Calculated properties

Compound; Symmetry; Case; Functional; Remark; Result; expt.
AlInGa4As6; Cm; +2.4% biaxial strain in the (001) plane; PBEsol; -; cell volume per atom 24.4 Å3/atom; -
NaCaIn3P4; No. 215; on the lattice of NaSrIn3P4; PBE+D4; doubtful; wavenumber of the lowest-lying optical phonon at the Brillouin zone centre (negative if imaginary) 61.86 cm^-1; -
face-centered cubic Cu; -; -; PBEsol; -; "DOS within ~0.2 eV of EF 0.296 states/eV per atom; mean Fermi speed 10.98 10⁵ m/s; VRH shear modulus G 58.56 GPa; Young's modulus E in the Hill approximation 157.1 GPa; stiffness matrix element C11 205.2 GPa; stiffness matrix element C12 145.5 GPa"; shear modulus = 48.3 GPa (293 K, isotropic aggregate), Young's modulus = 130 GPa (fcc, 298 K), C11 = 169 GPa (fcc), C12 = 121 GPa (fcc, single crystal)
Li2Au3Cl6; C2/m; at 4.5 GPa; PBEsol+D3(BJ); doubtful; DOS within ~0.4 eV of EF 0.333 states/eV per atom; -
PdAu5Al6; No. 12; -; vdW-DF; -; cell volume per atom 18.2 Å3/atom; -
Co2Cu3; No. 166; -3% biaxial strain in the (0001) plane; EAM (force field); -; cell volume per atom 11.0 Å3/atom; -
LaAgTa2O7; No. 119; -; PBEsol; -; cell volume per atom 14.5 Å3/atom; -
Ti2Se3S3; -; two-dimensional structure; r2SCANh; doubtful: the step to a band edge, which was taken from another method's bands, may not hold here; EA 4.85 eV; -